{"formula": "Bi₂TbO₄Br", "sg": "P4/mmm", "case": "Pb(Bi) defect", "xc": "r2SCAN with HSE06 band edges", "number of singly occupied orbitals in the +1 charge state": 0.00, "number of singly occupied orbitals in the 0 charge state": 1, "number of singly occupied orbitals in the -1 charge state": 0.00}